Calculated properties

Formula  Symmetry  Case  Functional  N(E) within ~0.2 eV of E_F [states/eV per atom]
WAs  I41md  (110) surface, 5.9 Å film  AM05  0.617